{"compound": "Mg2SeTe", "space_group": "I-42d", "system": "(110) surface, d_slab = 13.1 Å", "method": "r2SCAN", "VBM depth below vacuum [eV]": 6.2}
{"compound": "AsS2", "space_group": "C2", "system": "2D sheet, 2 layers thick", "method": "optB88-vdW", "remark": "doubtful: the cells may differ in a second way, such as a distortion that only some of them made, so their differences needn't come from the stated change", "VBM depth below vacuum [eV]": 5.8}